DFT results

Mg₆PtAu₁₂ (R-3)
functional: r2SCAN
5d-projected electron count per Pt site in the occupied bands: 9.3
occupied Pt 5d band center relative to the Fermi level: -3.39 eV
5d-projected electron count per Au site in the occupied bands: 9.8
occupied Au 5d band center relative to the Fermi level: -4.59 eV

Ce₄YN₅ (I4/mmm)
functional: r2SCAN
cell volume per atom: 16 Å3/atom